Q: What does DFT-HSE06 give for Ga3Co2Mn (P4/mmm, no. 123) (remark: doubtful: the cell isn't fully relaxed)?
A: The magnetic moment per atom is 1.01 Bohr magnetons per atom.

Task: estimate the DFT-HSE06 result for Ca2ZrFeO6 (Fm-3m) (on the lattice of Ba2ZrFeO6).
Answer: magnetic moment per atom 0.40 Bohr magnetons per atom

Q: What does DFT-PBEsol give for VHfF6 (Fm-3m, no. 225) (same cell size and shape as HfNbF6)?
A: The magnetic moment per atom is 0.38 Bohr magnetons per atom.

Task: estimate the mBEEF result for corundum V2O3 (R-3c) (-1% biaxial strain in the (11-20) plane).
Answer: magnetic moment per atom 0.80 Bohr magnetons per atom

Task: estimate the DFT-PBEsol result for In2MnZnF6 (Fm-3m) (-1% biaxial strain in the (110) plane).
Answer: magnetic moment per atom 0.50 Bohr magnetons per atom

Task: estimate the mBJ result for TaCrSrBaO6 (F-43m, no. 216) (at 6 gigapascals) (remark: not the ground state).
Answer: magnetic moment per atom 0.30 Bohr magnetons per atom

Task: estimate the AM05 result for α-VSr2O4.
Answer: magnetic moment per atom 0.12 Bohr magnetons per atom

Task: estimate the PBEsol+SOC result for ZnMn3O4 (P-43m, no. 215) (remark: not the ground state).
Answer: magnetic moment per atom 1.87 Bohr magnetons per atom

Task: estimate the AM05+U result for Tl2VF4 (I4/mmm, no. 139) (+0.8% (001) biaxial strain).
Answer: magnetic moment per atom 0.43 Bohr magnetons per atom

Q: What does DFT-r2SCAN give for MnZnF6 (R-3, no. 148)?
A: The magnetic moment per atom is 0.38 Bohr magnetons per atom.
Experimentally, it has a saturation moment per atom of 0.359 μB (LiSbF6 type, 4.2 K, magnetization vs 1/H).

Task: estimate the optB86b-vdW result for Cu2CoPbO4 (P4/mmm, no. 123).
Answer: magnetic moment per atom 0.21 Bohr magnetons per atom

Task: estimate the B3PW91 result for Gd3CsNa2S6 (C2/m).
Answer: magnetic moment per atom 1.75 Bohr magnetons per atom

Q: What does DFT (LDA) give for Co5AlTa2 (C222, no. 21) (+1.2% axial strain in the [100] direction)?
A: The magnetic moment per atom is 0.21 Bohr magnetons per atom.

Q: What does TM give for Cu3Au-type Ni3Mn?
A: The magnetic moment per atom is 1.29 Bohr magnetons per atom.
In experiments on it, the saturation moment per atom is 1.1 μB (Cu3Au(L1_2) type, ordered, extrapolated to 0 K, highest reported value).

Q: What does DFT-PBEsol give for Fe2YGeSi (I4mm, no. 107) (+0.75% (001) biaxial strain)?
A: The magnetic moment per atom is 0.00 Bohr magnetons per atom.

Q: What does SOGGA11 give for GdAsO4 (I41/amd) (+3.38% shear strain between [110] and [001])?
A: The magnetic moment per atom is 1.17 Bohr magnetons per atom.